First-principles data

amorphous In-Ga-Zn-O (In:Ga:Zn = 2:1:3), O atom (neighbours Zn at 2.03 Å (which has 4 O), In at 2.10 Å (5 O), Zn at 2.17 Å (5 O), In at 2.17 Å (6 O); 3.36 Å from the defect) at an O vacancy (charge 0; the missing O was bonded to 2 In and 2 Zn; nearest metals Zn at 1.4 Å, In at 1.8 Å, Zn at 1.9 Å, In at 2.5 Å and In at 3.5 Å); r²SCAN with a full core hole (remark: such values missed their lab check; a learned potential made the glass); O K-edge absorption onset shift relative to the same atom without the defect: -0.41 eV; shift in the center of gravity of the O K-edge absorption relative to the same atom without the defect: 0.11 eV